Calculated properties

| compound | symmetry | case | method | remark | result |
|---|---|---|---|---|---|
| trigonal Cu2Al3 | P-3m1 | off-center O on the Cu site | DFT-r2SCAN | another form has nearly the same energy | ΔV_rel, 180-site supercell 0.2 Å³; distance from the point-defect atom to the closest aluminum atom 1.80 angstrom; displacement of the O defect atom from its site center 1.47 angstrom; Bader charge on the O point-defect atom -1.84 e |
| gaseous AlS⁻ | - | singlet, anion of: aluminium monosulfide | ωB97X-D3(BJ) | - | Hirshfeld partial charge on aluminum -0.26 e; Hirshfeld partial charge on sulfur -0.74 e |
| *CCF2 → *CCF + *F over Ir(111) | - | - | harmonic transition-state theory on RPBE//rev-vdW-DF2 | - | log10(k1/s⁻¹), forward step, T = 200 °C 2.5; log10(k1/s⁻¹), forward step, T = 300 °C 4.3; log10(k1/s⁻¹), forward step, T = 400 °C 5.6; common logarithm of the rate constant of the back reaction in s⁻¹ per site, at 300 °C and unit coverages 9.6 |
| interstitial N at the coincidence interface of Si-terminated CoSi2(111) with bcc Ta(110) | - | one solute atom per 1.22 nm², matched at 5:8 surface cells, rotated by 24.7°, Ta strained by 0.5% and -1.5% | DFT-r2SCAN | this method missed its lab check; an idealized interface, with no sites tried inside the Ta; the conductor would break within itself first | Rice-Wang change in work of separation per solute atom, solute on the Ta fracture surface (negative if embrittling) -1.04 eV; work of separation with solute minus that without, per area (solute on the Ta side of the fracture) -0.14 J/m2 |